I-42d CdSiAs2(101)/I-42d CdGeAs2(101), fit 2 by r2SCAN+rVV10 with dielectric-dependent hybrid r2SCAN band edges (remark: not checked against measurements) => hole barrier from the film into the substrate -0.27 eV, electron barrier from the substrate into the film 0.82 eV
crystalline MoN on top of HfSiO4 by DFT (r2SCAN) (remark: a learned potential made the glass; this method failed its lab check) => effective work function 4.128 eV
P-4m2 InGaAs2(112) [zincblende (110)] covered by P4/mmm MnAl(001) by r2SCAN+rVV10 (remark: this method failed a lab check: work of separation) => interface separation energy 1.99 J/m^2
Li(110)/LaScO3(010) by r2SCAN+rVV10 => equilibrium interfacial distance d0 0.76 Å